Na_i in amorphous HfSiO$_{4}$, midgap Fermi level by PBEsol on r²SCAN geometries (remark: not checked against measurements; a learned potential made the glass) => most stable charge state 1 e
4H-SiC (P6$_{3}$mc), O at an interstitial site next to Sc on the Si site, 4H polytype, charge +1, spin 1, on the quasi-cubic site of Si, about C1 symmetry, nucleus: Si with 4 C at 1.83 to 1.88 Å, 1.83 Å from the atom with the most spin, mean of 2 alike by HSE06 (remark: the ground state is unsure; the isotropic part lacks core polarization) => isotropic ²⁹Si hyperfine coupling a 13.4 MHz, axial ²⁹Si hyperfine coupling b (A∥ = a + 2b) -0.30 MHz
polar orthorhombic (Pca21) Hf0.5Zr0.5O2 with Ta on 12.5% of the cation sites and N on 6.25% of the anion sites, stress-free, one quasi-random Hf14Zr14Ta4O60N4 cell, single domain, axis 1 the long one and 3 along the polarization as counted from fluorite by LDA (remark: not checked against measurements) => piezoelectric constant e33 -1.37 C/m², piezoelectric constant e31 -1.37 C/m², piezoelectric constant e32 -1.48 C/m², piezoelectric constant e15 -0.26 C/m², piezoelectric constant e24 0.77 C/m²
aqueous oxidation of the Si-As bond of SiF3-AsH2 (a cluster model of arsenic-doped silicon) by H2O2, microsolvated by 3 additional H2O, c(etchant) = 1 mol/L, oxidation in multiple steps by ωB97M-V/C-PCM//B3LYP-D4 (remark: this method missed its lab check) => Gibbs energy of the reactant complex relative to the separated reactants (25 °C) 35.0 kJ/mol, Gibbs energy of the first transition state relative to the separated reactants (Si-O forms and H transfer, 25 °C) 47.3 kJ/mol, Gibbs energy of the intermediate relative to the separated reactants (adduct, 25 °C) 42.9 kJ/mol, Gibbs energy of the second transition state relative to the separated reactants (As-O forms, Si-As breaks, O-O breaks and H transfer, 25 °C) 75.8 kJ/mol, Gibbs energy of the product complex relative to the separated reactants (25 °C) -364.2 kJ/mol